[PBEsol] Cr1 O5 P1, N_P in a sheet, 1 in 4: IP = 6.83 eV
[SevenNet-0 (machine-learned potential)] H1 N1 Sr1 (Cmcm): lowest zone-centre optic mode frequency (negative when imaginary) = 81.96 1/cm
[PBEsol] CoPtCuAl5 (P4mm), (110) surface, 4.0 Å film: D(E) averaged from about 0.2 eV below to about 0.2 eV above EF = 0.643 states/eV per atom, largest local magnetic moment (spin contribution) = 0.000 μ_B
[HSE06+D3(BJ)] In1 Sb2 Se1 (R3m), nanosheet, 3 layers: calculated band gap Eg = 0.00 eV
[PBEsol] Al2 Cu2 Ga1 Ni1 Sc2 Zr1 (Amm2): incompressibility = 120 GPa
[PBEsol] M-yttrium niobate, Bi_Y, 1 in 4: substitution energy E_sub = 6.54 eV
[HISS] As1 Ga1 In2 P2 (P-3m1), neutral In_P, 24-atom cell: D(E) averaged from about 0.4 eV below to about 0.4 eV above EF = 0.276 states/eV per atom
[HSE06] ordered Ga₀.₅Al₁.₅NAs (Pm), Zn_Al (site 1 of 3), 1 in 12 (remark: doubtful): D(E) averaged from about 0.4 eV below to about 0.4 eV above EF = 0.103 states/eV per atom
[vdW-DF3-opt1] Ba1 Se3 Si1 (C2/m), (001) face, 10.7 Å film (remark: doubtful: it includes the strain energy of another functional's geometry): surface formation energy = 0.26 J/m^2
[GFN1-xTB (tight binding)] NbMoS2Se2 (P-6m2), neutral Mo vacancy, 24-atom cell (remark: doubtful: it relaxed to a cell whose proportions differ from the given one's by over 8%): D(E) averaged from about 0.4 eV below to about 0.4 eV above EF = 0.832 states/eV per atom
[HSE06] Mn2 O8 Sn1 Sr2 (C2/m), (110) face, 10.4 Å film: surface formation energy = 0.80 J/m^2
[r²SCAN+rVV10] Mn₂GeO₄ (manganese orthogermanate) (Pbam), (010) face, 4.6 Å film (remark: not the ground state): magnetic moment per atom = 1.43 μB per atom